Calculated properties

crystal & space group & system & theory & remark & result \\
\hline
amorphous SiO2 with 4.1 OH per nm² & - & etch step (*O)2SiF2 + HCl(g) → (*O)SiClF2 + *OH (HCl breaking the Si-O back bond; once the site has reacted with 1 HF), at a site where one Si atom starts bonded to F at 1.57, F at 1.58, O at 1.59, O at 1.61 Å, 1.45 nm² cell & r2SCAN+rVV10 & this method missed its lab check on barriers; one patch of a glass that a learned potential made; one site of one small amorphous model; the surface is metastable, as it has a lower form & activation barrier relative to the adsorbed state 1.33 eV; transition-state energy relative to the separated reactants 0.92 eV; activation energy of the reverse reaction 0.94 eV \\
gas-phase dissociative ionization e⁻ + SnHEt3 → SnEt3 + H⁺ + 2 e⁻ & - & - & B2GP-PLYP-D3(BJ)//ωB97X-D3(BJ) & not checked against measurements & thermochemical onset at 0 K 16.70 eV \\
normal spinel Al2MgO4 & - & O-site F (F_O) & HSE06 & this charge state isn't settled & nearest-neighbour F–Mg distance, charge state -1 1.88 Å; displacement of F from the lattice site in charge state -1 1.26 Å \\
gas-phase reaction ZrEt4 + HF → ZrEt3F + C2H6 & - & - & ωB97M(2)//PBE0-D3(BJ) & not checked against measurements & reaction enthalpy change, ΔH_rxn (298 K) -251.9 kJ/mol \\
amorphous InGaZnO4 (a-InGaZnO4) & - & In atom (bonded to 6 O; 3.39 Å from the defect) at an O vacancy holding one H (charge +1; as H on metal; the missing O was bonded to 2 Ga and 1 Zn; nearest metals Ga at 1.8 Å, Zn at 2.0 Å, Ga at 2.8 Å, In at 2.9 Å and In at 3.4 Å) & HSE06 on r2SCAN geometries & such values missed their lab check, which had only other elements; a learned potential made the glass; includes a lasting rearrangement of the glass & indium-115 quadrupolar coupling C_Q -348 MHz \\
bare copper(111) & - & tetrakis(dimethylamido)hafnium adsorbed on a full inhibitor layer of iodoethane (bound by EtI → C2H5* + I*; 2.7 per nm²), less one molecule per cell,, 1.48 nm² cell & transition-state theory on optB88-vdW//r2SCAN+rVV10 & not checked against measurements; with estimated vibrations & Arrhenius desorption activation energy of the intact molecule at 250 °C 1.10 eV; 150 °C rate constant for desorption as the intact molecule, as log10(k/s⁻¹) 5.9; 250 °C rate constant for desorption as the intact molecule, as log10(k/s⁻¹) 8.5; 350 °C rate constant for desorption as the intact molecule, as log10(k/s⁻¹) 10.2 \\
freestanding Hf0.5Zr0.5O2 membrane with (001) faces and 6 cation layers, derived from the monoclinic P21/c polymorph & - & Hf and Zr in alternate planes, with 1 × (O replaced by 2 Cl) on each face per 27 Å² cell & r2SCAN+rVV10 & not checked against measurements & surface formation energy (mean of both faces, relative to the crystal and free HCl and H2O at 0 K) 0.8 J m⁻²; energy with respect to the bulk monoclinic (P21/c) phase and isolated HCl and H2O molecules at 0 K 208.8 meV per cation; E_rel of the parent crystal (reference: bulk monoclinic P21/c) 0.4 meV per cation; substitution energy per O replaced with 2 Cl, relative to the clean slab, with HCl as reactant and H2O as by-product (negative if exothermic) -1.945 eV; vacuum-level difference ΔE_vac between the two sides (absolute value) 0.41 eV; Δ(E_vac − E_VBM) relative to the bare film (bulk VBM, mean of the two faces) 0.71 eV \\
β-Si3N4 & - & Si-on-N antisite (Si_N), charge 0, spin 1/2, on the N site with 3 Si at a mean 1.73 Å, about C3h symmetry, nucleus: N with 3 Si at 1.73 Å, 5.78 Å from the atom with the most spin, mean of 2 alike & PBEsol on HSE06 geometries & this charge is never the stable one & ¹⁴N isotropic hyperfine coupling constant 0.55 MHz; nitrogen-14 anisotropic hyperfine parameter (A∥ − a)/2 0.27 MHz; ¹⁴N NQCC -2.13 MHz; Voronoi spin population of the atom 0.005 electrons \\
elementary step chain-C6* → 2 CCC* on TaSi2(10-12) (Si termination) & - & chain-C6: a chain of bare carbon atoms & rev-vdW-DF2 & this method missed its lab check; the surface itself rearranges; a much lower path may exist & activation barrier relative to the adsorbed reactant 1.66 eV \\
cubic GaAs & F-43m & under a constant hydrostatic tension of 2 GPa, in shear on (111) along [11-2], other stresses relaxed, stress and strain counted from the hydrostatic state & HSE06 on r2SCAN geometries & on a coarse k-mesh that may miss the band edges & E_g at σ_max(r2SCAN) 0.00 eV \\
C diffusion along the Rh(111)/N-terminated TiN(111) coincidence interface & - & matched at 16:13 surface cells, rotated by 13.9°, TiN strained by -0.4% and -0.4% & RPBE & the same calculation in r2SCAN missed its lab check; an idealized interface & energy barrier for interstitial carbon migration parallel to [-101] 1.11 eV; energy barrier for interstitial carbon migration parallel to [1-21] 1.11 eV \\
the aqueous cleavage of the Si-O bond of SiF3-OSiH3 (a cluster model of SiO2) by HF2⁻ & - & 3 further explicit waters, etchant at 1 mol/L, an alternative to the lowest path found, associative path & PBE0-D3(BJ)/SMD//B3LYP-D4 & this method missed its lab check; rough, as a constrained structure stands in for a saddle & Gibbs free energy barrier at 25 °C (largest rise from the reactants or any preceding minimum) 33.3 kJ/mol \\
cubic RuSi & Pm-3m & Ru-on-Si antisite (Ru_Si) & r2SCAN + dilute-defect thermodynamics & not checked against measurements & E_f,eff (low T, stoichiometric composition) 4.63 eV \\
amorphous In-Ga-Zn oxide (In:Ga:Zn = 2:1:2) & - & Zn atom (neighbours O at 1.93, 1.98, 2.01 and 2.04 Å; nearest metal Zn at 3.02 Å; 3.02 Å from the defect) at interstitial H (charge +1; as a hydroxyl; nearest metals Ga at 2.4 Å, In at 2.4 Å, In at 2.7 Å, Zn at 2.8 Å and Zn at 3.0 Å) & HSE06 on r2SCAN geometries & such values missed their lab check; a learned potential made the glass & C_Q (e²qQ/h) of ⁶⁷Zn 12.1 MHz; η_Q 0.56 \\
cubic Ca & Im-3m & - & PBEsol & not checked against measurements; the lattice has imaginary phonons at 295 K in one or more functionals & areal ballistic conductance for transport normal to the (001) plane 0.505 ×10¹⁵ S/m²; areal ballistic conductance for transport normal to the (110) plane 0.480 ×10¹⁵ S/m²; areal ballistic conductance for transport normal to the (111) plane 0.457 ×10¹⁵ S/m²; ballistic conductance per area, mean over all planes 0.488 ×10¹⁵ S/m² \\
adsorbed CHNH2 on Sc–Si-terminated ScSi(010) (lattice constants ordered c < a < b) & - & - & rev-vdW-DF2 & - & Bader charge on the adsorbate (net) -0.93 e; change in work function due to adsorption of one adsorbate per 1.16 nm² -0.16 eV; highest-frequency harmonic mode of the adsorbate 3414 cm-1 \\
tetragonal (P42/nmc) Hf0.5Zr0.5O2 with Co on 3.12% of the cation sites and compensating vacancies on 1.56% of the O sites & - & stress-free, one quasi-random Zr16Hf15CoO63 cell & HSE06 on r2SCAN+rVV10 geometries & not checked against measurements & highest occupied electronic level measured from that of the polar Pca2_1 structure, with energies lined up at the anions 0.07 eV; conduction-band-minimum shift from the polar Pca21 phase's value, anion-aligned 0.38 eV \\
an O vacancy in amorphous In-Ga-Zn oxide (In:Ga:Zn = 2:1:3) & - & 162-atom sample no. 5, Fermi level at the conduction band minimum, against ½O2 & HSE06 (relaxed in HSE06) & a learned potential made the glass; not checked against measurements & sum of the lowest formation energy and the long-range migration barrier, charge +2 3.18 eV \\
NH adsorbed on the Al/Ir termination of IrAl(110) & - & - & rev-vdW-DF2 & this method missed its lab check & formation energy ΔE_f with respect to gaseous NH3 and H2 -0.12 eV \\
lanthanum-doped wurtzite ZnO (12.5% of the cation sites) with 6.25% compensating cation vacancies & - & stress-free, one quasi-random Zn39La6O48 cell & PBEsol & the same calculation in HSE06 missed its lab check & theoretical bandgap energy (counting any defect levels) 1.2 eV \\
gas-phase EI fragmentation ZrO(OH) + e⁻ → [Zr(OH)]⁺ + O + 2e⁻ & - & - & B2GP-PLYP-D3(BJ)//ωB97X-D3(BJ) & not checked against measurements & thermochemical onset at 0 K 13.97 eV \\
OH adsorbed on aminated monoclinic HfO2(001), with 3.8 bridging NH2 and 3.8 bridging OH per nm² & - & coverage 0.95 per nm², intact & ωB97M-V//r2SCAN+rVV10 & not checked against measurements; the surface is metastable, as it has a lower form & binding energy to the surface (negative if bound) -1.23 eV \\
SiCl4 adsorbed on H-terminated Ge(111), with one H on each top Ge atom & - & coverage 0.80 per nm², intact & rev-vdW-DF2//r2SCAN+rVV10 & not checked against measurements & binding energy to the surface (negative if bound) -0.26 eV \\
Sn-doped orthorhombic Pbcn ZrO2 with 18.8% of cation sites doped & - & stress-free, one quasi-random Zr26Sn6O64 cell & HSE06 on r2SCAN+rVV10 geometries & not checked against measurements & highest occupied electronic level measured from that of the polar Pca2_1 structure, with energies lined up at the anions -0.31 eV; conduction-band-minimum shift from the polar Pca21 phase's value, anion-aligned 0.15 eV \\